First-principles data

ordered Hf0.5Zr0.5O2 in No. 7, C–F defect pair (C_O–F_O), polar orthorhombic phase, Hf and Zr in alternate (001) planes, charge -2, spin 1/2, on the O site with 1 Hf and 2 Zr at a mean 2.11 Å and the O site with 2 Hf and 2 Zr at a mean 2.19 Å, about C1 symmetry, nucleus: F with 2 Zr at 2.14 to 2.37 Å and 1 Hf at 2.27 Å, part of the defect, 2.14 Å from the atom with the most spin / HSE06 (remark: in a test radical the isotropic part was over 25% off the all-electron value) / principal ¹⁹F hyperfine value (smallest in size) -12.6 MHz / principal ¹⁹F hyperfine value (middle in size) -13.9 MHz / principal ¹⁹F hyperfine value (largest in size) 16.5 MHz / core-polarization part of the isotropic ¹⁹F hyperfine coupling -2.77 MHz